formula	symmetry	functional	result
Er10Mn13C18	I-43m	r²SCAN	total magnetic moment without the 4f contribution 4.87 μB per formula unit; magnetization excluding 4f moments 0.11 T; percent spin polarization at the Fermi level excluding 4f moments 45
K2Dy2PaS6	C2/m	r2SCAN+rVV10	total magnetic moment without the 4f contribution 1 μB per formula unit; magnetization excluding 4f moments 0.038 T